First-principles data

When AgSbTeO6 [P-31c, No. 163] is calculated with r²SCAN (remark: without LO-TO splitting), the highest-frequency Γ mode without LO–TO splitting is 672 cm-1.
When GaGeSb [P-3m1, No. 164] (at 300 K) is calculated with r2SCAN+rVV10, the size of cubic forces relative to harmonic forces in per cent for classical thermal motion is 17, the four-phonon percentage of the total scattering rate of heat-carrying phonons is 13 and the 100 × κC/(κP + κC) is 0.00.
We ran r2SCAN+rVV10 on C3H4N4 [P-1] and found that its isochoric specific heat capacity (298 K) is 1.06 J/g·K.
We ran r2SCAN+U on VTaSr2O6 [I4/m, No. 87] and found that its hull distance is 0.0 meV/atom, its density ρ is 6.71 g/cc and its DFT+SOC formation energy is -3.247 eV/atom.